Simulation summary

Zn3CdSe4 (P-4m2, tetragonal), (001) slab, half a plane of Zn termination above Se and Cd, from the bulk band edges
functional: DFT-HSE06
ionization energy: 5.87 eV

TiRb3F7 (P4/mbm, tetragonal), (100) slab, Rb termination above F, from the bulk band edges
functional: DFT-r2SCAN
ionization energy: 6.41 eV

BiYO4 (C2/c, monoclinic), (010) slab, 2 O termination above Y, from the bulk band edges
functional: DFT-HSE06
ionization energy: 8.65 eV

Be2PN3 (Cmc2_1, orthorhombic), (100) slab, Be termination above N, from the bulk band edges
functional: DFT-HSE06
ionization energy: 7.28 eV

Ti2NdLiO6 (Pmc2_1, orthorhombic), (010) slab, 2 O termination above O and Li, from the bulk band edges
functional: DFT-r2SCAN
remark: 4f levels left out
ionization energy: 7.08 eV

Cd2OSe (I-42d, tetragonal), (102) slab, Cd termination above Cd2O2Se2, from the bulk band edges
functional: DFT-r2SCAN
ionization energy: 5.80 eV

orthorhombic perovskite FeTbO3, (001) slab, 2 O termination above O, from the bulk band edges
functional: DFT-HSE06
remark: 4f levels left out
ionization energy: 6.54 eV

FeAg3F8 (P1, triclinic), (010) slab, 2 F termination above 2 Ag, from the bulk band edges
functional: DFT-r2SCAN
ionization energy: 6.73 eV

ZrP2S8 (P-4n2, tetragonal), (001) slab, S termination above half a plane of S, P and S, from the bulk band edges
functional: DFT-HSE06
ionization energy: 6.67 eV

Pb2HF10P (P-1, triclinic), (111) slab, 3 F termination above PbF, from the bulk band edges
functional: DFT-HSE06
ionization energy: 9.05 eV

AlN (Fm-3m), (210) surface, ending in AlN over AlN, from the bulk band edges
functional: DFT-HSE06
ionization energy: 5.62 eV
experimental value: AlN (P63mc): ionisation energy = 9.5 eV (air-exposed epitaxial film, unchanged after sputter and anneal, synchrotron ARUPS)

Nb7TaLi8O24 (R3, rhombohedral), (11-20) slab, half a plane of O termination above half a plane of O and 2 O, from the bulk band edges
functional: DFT-HSE06
ionization energy: 9.23 eV

Zn2GeSiN4 (P2_1, monoclinic), (001) slab, N termination above ZnGe, from the bulk band edges
functional: DFT-r2SCAN
ionization energy: 6.48 eV

InAgTeSe (Cc, monoclinic), (010) slab, InTeSe termination above Ag, from the bulk band edges
functional: DFT-HSE06
ionization energy: 5.69 eV

Si2TeSe3 (Cm, monoclinic), (20-1) slab, Se termination above Se and 2 Si, from the bulk band edges
functional: DFT-HSE06
ionization energy: 6.09 eV

Mg2Sn2AsP3 (C2), (001) surface, ending in half a plane of As over Mg, from the bulk band edges
functional: r²SCAN+rVV10
ionization energy: 4.90 eV

AgZn2GaS4 (I-42m), (110) surface, ending in AgGaS2 over S, from the bulk band edges
functional: DFT-r2SCAN
ionization energy: 6.09 eV

Nb2ZnBa3O9 (P-3m1, trigonal), (10-10) slab, half a plane of BaZnO termination above 2 O, from the bulk band edges
functional: DFT-r2SCAN
ionization energy: 5.22 eV

C4H4BrCsN2O3 (P2_1/c, monoclinic), (001) slab, H termination above O, from the bulk band edges
functional: DFT-HSE06
ionization energy: 6.34 eV

Ca2CoTeO6 (P21/c), (001) surface, ending in Ca2O2 over 2 O, from the bulk band edges
functional: r²SCAN+U
ionization energy: 4.35 eV

Zr4YO9 (P1, triclinic), (203) slab, ZrO termination above O, from the bulk band edges
functional: DFT-HSE06
ionization energy: 2.82 eV

MnLaSbO (P4/nmm, tetragonal), (100) slab, MnLaSbO termination above MnLaSbO, from the bulk band edges
functional: DFT-r2SCAN
ionization energy: 3.58 eV

BiZnSr2N (P2_1/m, monoclinic), (10-1) slab, Bi termination above Sr, from the bulk band edges
functional: DFT-HSE06
ionization energy: 3.49 eV

stannite-type GaZn2CuSe4, (001) slab, half a plane of Zn termination above 2 Se, from the bulk band edges
functional: DFT-r2SCAN
ionization energy: 4.97 eV